Calculated properties

PBEsol+DMFT predicts that Sc3Rh2 [P-3m1] has a largest long-lived d-shell local moment in the paramagnetic state of 0.028 Bohr magnetons, a max. d-shell μ_inst of 1.159 Bohr magnetons and a quasiparticle mass renormalization of 1.007.

r2SCAN gives a substitutional As impurity at the Te site (next to 3 Sb) in a sheet of ScSbSe2Te (1 of 6 replaced) (remark: doubtful) an E_vac − EF of 5.26 eV.